Calculated properties

monoclinic HfO2 (P21/c), N on O's site next to N on O's site, charge +2, spin 1, on the O site with 3 Hf at a mean 2.08 Å and the O site with 3 Hf at a mean 2.08 Å, about C1 symmetry, nucleus: Hf with 6 O at 2.06 to 2.22 Å and 1 N at 2.26 Å, 2.26 Å from the atom with the most spin
functional: HSE06
remark: the isotropic part lacks core polarization
isotropic hyperfine coupling constant of ¹⁷⁷Hf: 31.1 MHz
b(¹⁷⁷Hf) in A∥ = a + 2b: 3.63 MHz